Simulation summary

Task: estimate the DFT-r2SCAN result for the samarium platinum germanide Sm2Pt3Ge5 (Ibam).
Answer: mean interband ε2 from 800 to 2500 nm 34

Task: estimate the DFT-r2SCAN result for the zirconium platinum silicide Zr2Pt3Si4 (Cmce).
Answer: mean interband ε2 from 800 to 2500 nm 29

Q: What does DFT-r2SCAN give for the Zr-Rh-Al compound ZrRhAl (Pnma)?
A: The mean interband ε2 from 800 to 2500 nm is 39.

Q: What does DFT-r2SCAN give for the Au-In-Sn compound Au2In3Sn (R3m)?
A: The mean interband ε2 from 800 to 2500 nm is 31.

Q: What does DFT-r2SCAN give for Y4Ir3Ga16 (P4/mmm)?
A: The mean interband ε2 from 800 to 2500 nm is 27.

Task: estimate the DFT-r2SCAN result for Fe3Sn (I4/mmm).
Answer: mean interband ε2 from 800 to 2500 nm 21

Q: What does r2SCAN+rVV10 give for Y8AsP3Te3 (R-3m)?
A: The mean interband ε2 from 800 to 2500 nm is 12.

Task: estimate the DFT-r2SCAN result for Ca2GaSn2 (C2/m).
Answer: mean interband ε2 from 800 to 2500 nm 26

Q: What does DFT-r2SCAN give for Pt2ZnGa3 (Pmc21)?
A: The mean interband ε2 from 800 to 2500 nm is 28.

Task: estimate the DFT-r2SCAN result for Ni4Ge3Si (P21/m).
Answer: mean interband ε2 from 800 to 2500 nm 20

Task: estimate the DFT-r2SCAN result for the Ir-Zn compound IrZn2 (Pnma).
Answer: mean interband ε2 from 800 to 2500 nm 25

Q: What does DFT-r2SCAN give for the Zr-Co-Sn compound ZrCoSn (P-62m)?
A: The mean interband ε2 from 800 to 2500 nm is 22.

Q: What does DFT-r2SCAN give for LaY2RhAl3Si2 (Amm2)?
A: The mean interband ε2 from 800 to 2500 nm is 18.

Q: What does DFT-r2SCAN give for the hafnium ruthenium aluminum boride Hf2Ru5AlB2 (P4/mbm)?
A: The mean interband ε2 from 800 to 2500 nm is 31.

Task: estimate the r2SCAN+rVV10 result for the Ca-Rh compound Ca2Rh (I4/mmm).
Answer: mean interband ε2 from 800 to 2500 nm 20

Q: What does DFT-r2SCAN give for the Hf-Pt-Zn compound HfPt2Zn2 (Fddd)?
A: The mean interband ε2 from 800 to 2500 nm is 29.

Q: What does DFT-r2SCAN give for HoMn12 (I-4m2)?
A: The mean interband ε2 from 800 to 2500 nm is 34.

Task: estimate the DFT-r2SCAN result for the La-Ti-Ir compound LaTi2Ir2 (I4/mmm).
Answer: mean interband ε2 from 800 to 2500 nm 29

Task: estimate the DFT-r2SCAN result for the yttrium nickel indium silicide Y4Ni2InSi4 (C2/m).
Answer: mean interband ε2 from 800 to 2500 nm 25

Task: estimate the DFT-r2SCAN result for the barium yttrium gold silicide BaYAuSi3 (Fmmm).
Answer: mean interband ε2 from 800 to 2500 nm 16

Q: What does DFT-r2SCAN give for the La-Zn-Ga compound La2Zn3Ga5 (Ibam)?
A: The mean interband ε2 from 800 to 2500 nm is 38.

Q: What does DFT-r2SCAN give for the Pd-Au-Al compound Pd4AuAl (C2/m)?
A: The mean interband ε2 from 800 to 2500 nm is 34.

Task: estimate the DFT-r2SCAN result for the Y-Sc-Al compound YSc3Al4 (Pmma).
Answer: mean interband ε2 from 800 to 2500 nm 31

Task: estimate the DFT-r2SCAN result for Zr2Se2S (C2/m).
Answer: mean interband ε2 from 800 to 2500 nm 15